r²SCAN+rVV10 gives (2,4-dimethylpentadienyl)(ethylcyclopentadienyl)ruthenium adsorbed on Si(100)-(2×1), with one H on each dimer atom (non-dissociative adsorption, θ = 0.85 nm⁻²) (remark: not checked against measurements) an adsorption energy, defined as E(adsorbate/surface) − E(surface) − E(free adsorbate) of -0.62 eV. r²SCAN+rVV10 predicts that Sn at the coherently matched interface of an h-BN bilayer with Cu(111) (solute occupying the most open Cu site, one per 0.66 nm², surface cells matched 1:1, rotated by 0°, BN strained 0.7% and 0.7%) (remark: not checked against measurements; an idealized interface, with no sites tried inside the BN) has a dopant or impurity segregation energy, bulk Cu substitutional site as zero (negative if trapped) of -1.11 eV. PBEsol + Landauer transport gives the bcc W(110)/O/bcc W(110) junction with 45.8 O atoms per nm² (stacking from bottom to top, close-packed rows parallel) (remark: the same calculation in r2SCAN missed its lab check on sharp joins of pure metals; an idealized interface; a lower structure may exist) a specific resistance of 70.7 fΩ m², a ⟨R⟩, average electron reflection probability of 98.4 % and an areal Landauer conductance of 0.01392 ×10¹⁵ S/m². HSE06 on r²SCAN geometries gives a Ga atom (bonded to 5 O; 3.77 Å from the defect) at an O vacancy holding one H (charge +1; as H on metal; the missing O was bonded to 1 In and 3 Zn; nearest metals Zn at 1.9 Å, Zn at 2.0 Å, In at 2.0 Å, Zn at 2.8 Å and Zn at 3.3 Å) in amorphous InGaZnO4 (a-InGaZnO4) (remark: such values missed their lab check; a learned potential made the glass; includes a lasting rearrangement of the glass) a C_Q (e²qQ/h) of ⁷¹Ga of -3.5 MHz. DD-RSH-CAM predicts that a substitutional tungsten impurity at the aluminum site in Al7 B1 N8 [Cm, #8] (ordered-alloy cell, site 4b, N coordination number 4, mean interatomic distance to these N atoms 1.90 Å) has a W–N nearest-neighbour bond length for charge 0 of 1.98 Å, a distance of the W atom from the lattice site, charge 0 of 0.21 Å, a W–N nearest-neighbour bond length for charge -1 of 2.03 Å, a distance of the W atom from the lattice site, charge -1 of 0.30 Å, a W–N nearest-neighbour bond length for charge -2 of 2.11 Å and a distance of the W atom from the lattice site, charge -2 of 0.34 Å. B3LYP-D4/C-PCM with 12 explicit outer waters gives the [Ir(NH3)(H2O)5]⁴⁺ ion in water (oct., spin mult. 2) an avg. d(Ir–NH3) of 2.068 Å, a mean Ir–O(H2O) bond length of 2.008 Å, a number of H-bonds donated by the solute to the outer waters of 12 and a total number of HBs accepted from the outer solvating waters of 0.00. ωB97M-V/SMD//B3LYP-D4 gives the second intermediate in the aqueous cleavage of the Si-O bond of Si(OH)-O at a bridgehead of the cage Si(OSiH2O)3SiH (a cluster model of SiO2) by acid hydrolysis with H3O⁺ (3 further explicit waters, etchant at 1 mol/L, associative path; at this point: adduct) a Si(central)–O(leaving) Wiberg index of 0.37, an IAO partial charge of the central Si of 1.89 e and an IAO-derived partial atomic charge on the O being displaced of -0.84 e. r²SCAN on r²SCAN+rVV10 geometries gives a C atom (in C10H24N3W; bonded to N and 3 C; one of 2 alike) of the adsorbed product of the step O-H* + W(NtBu)2(NMe2)2 → O-W(NtBu)2(NMe2)* + HNMe2 on (101)-oriented α-cristobalite SiO2 with a single-silanol surface concentration of 4.9 × 10¹⁴ cm⁻² (coverage = 0.61/nm2) (remark: the product may have lower forms) a Q_Bader of C (ground state) of 0.43 e, a q_Bader(C) with the core hole (hole charge included) of -0.69 e, an increase in the adsorbate's Bader electron population with the core hole (an overestimate of the charge transfer) of 0.10 and a full span of initial-state C 1s XPS shifts within the set of like atoms (highest − lowest) of 0.13 eV. r²SCAN+SOC predicts that Ba1 Bi2 Pd2 [P21/m, #11] (r2SCAN-relaxed structure, b < a < c) (remark: without dispersion, so weakly bound layers or chains may lie too far apart) has an average carrier speed at the Fermi level of 4.55 ×10⁵ m/s. HSE06 hybrid DFT predicts that La_Al in an amorphous-Al2O3 stack between W(110) electrodes carrying 6.2×10¹⁴ additional O per cm² (2.9 Å from the electrode's outer plane at interface 1, at a site bonded to 4 O, 8.8×10¹³ per cm²) (remark: one site in one model) has a defect-induced gain in Bader electrons of the electrode of 0.25 and a QTAIM atomic charge of La of 2.15 e. HSE06 hybrid DFT gives interstitial Ag in alpha-Al2O3 [R-3c] (remark: the guest may have taken a host atom's site) an Ag–O nearest-neighbour bond length for charge +4 of 1.94 Å, an Ag–O nearest-neighbour bond length for charge +3 of 2.00 Å, an Ag–O nearest-neighbour bond length for charge +2 of 2.00 Å and an Ag–O nearest-neighbour bond length for charge +1 of 2.03 Å. PBEsol on HSE06 geometries gives interstitial nitrogen in monoclinic ZrO2 (charge -2, spin 1/2, about C1 symmetry, nucleus: Zr with 7 O at 2.10 to 2.44 Å and 1 N at 2.17 Å, 2.17 Å from the atom with the most spin) (remark: this charge is never the stable one; the isotropic part lacks core polarization) a b(⁹¹Zr) (axial hf coupling, A∥ = a + 2b) of -1.79 MHz. r2SCAN meta-GGA gives a Ga atom (bonded to 4 O; 3.06 Å from the defect) at an O vacancy holding one H (charge +1; as H on metal; the missing O was bonded to 3 Ga; nearest metals Ga at 1.7 Å, Ga at 1.9 Å, Ga at 2.5 Å, Ga at 3.1 Å and Ga at 3.5 Å) in amorphous Ga2O3 (a-Ga2O3) (remark: not checked against measurements; a learned potential made the glass; without the cell's charged background, about 0.2 eV higher per unit of positive charge; with the core hole its sign may differ) a Ga 1s binding energy shift in the initial-state approximation, relative to the Ga mean in the pristine film of 0.74 eV and an initial-state ΔBE(Ga 1s) vs. the same atom without the defect of 0.23 eV. RPBE predicts that Zn grown pseudomorphically on V(110) (remark: the same calculation in r2SCAN+rVV10 missed its lab check on wetting) has a differential formation energy per atom of monolayer 1, unstrained bulk metal reference (wetting if negative) of -0.60 eV, an energy change per atom on transferring metal from its unstrained bulk to monolayer 2 of -0.10 eV, an energy change per atom on transferring metal from its unstrained bulk to monolayer 3 of 0.01 eV, a Δγ for the first monolayer, bulk-metal reference of -1.48 J/m^2 and a −E_ads per atom for the first monolayer, relative to free atoms (positive = bound) of 1.34 eV. r2SCAN meta-GGA predicts that a Ga atom (bonded to 4 O; 2.37 Å from the defect) at interstitial H (charge -1; as a hydroxyl; nearest metals Ga at 2.4 Å, In at 2.7 Å, In at 2.8 Å, Zn at 3.0 Å and In at 3.0 Å) in amorphous oxide with a metal composition of In:Ga:Zn = 1:1:2 (remark: such values missed their lab check; a learned potential made the glass; it may ionize in a larger cell; metals trap two of the electrons, and in HSE06 such forms are almost never as stable as charge +1; includes a lasting rearrangement of the glass) has a C_Q (e²qQ/h) of ⁷¹Ga of -17.1 MHz and an asymmetry ηQ of the quadrupole coupling tensor of 0.46. PBEsol on rescaled r²SCAN geometries gives (001) cleavage of Ni1 Si1 [Pnma, #62] (MnP-type structure, axes b < a < c, cut between atomic planes 0.93 Å apart, with Si outermost on both sides, reconstructed in a cell of 5.11 × 6.69 Å) (remark: not checked against measurements) a relaxed cleavage energy (sum over both faces, most stable structure found in r2SCAN) of 4.07 J/m^2.